First-principles data

Compound	System	Functional	Remark	Result
the reaction Al(dmap)* → Al* + dmap* on Al-terminated θ-CuAl2(001)	dmap: 1-dimethylamino-2-propoxide	rev-vdW-DF2	this method puts whole depositions too far uphill	reaction energy for separately adsorbed reactants and products -0.23 eV
amorphous Si3N4, surface groups: 4.3 NH2/nm² + 4.3 NH/nm²	reaction [C2H2N3]* + HfCp(NMe2)3 → NMe2* + [C2H2N3]Hf(C5H5)(NMe2)2 (HfCp(NMe2)3 = (cyclopentadienyl)tris(dimethylamido)hafnium) at a full inhibitor layer of 1,2,4-triazole (bound by triazole + NH2* → C2H2N3* + NH3; 3.4 per nm²), less one molecule per cell,, surface cell area 1.16 nm²	rev-vdW-DF2//r2SCAN+rVV10	not checked against measurements; its edge-sharing tetrahedra may be unusually reactive; one patch of a glass that a learned potential made; the slab has a lower form	reaction energy from the separated reactants to the adsorbed products -1.21 eV; E(separated products) − E(separated reactants) -0.72 eV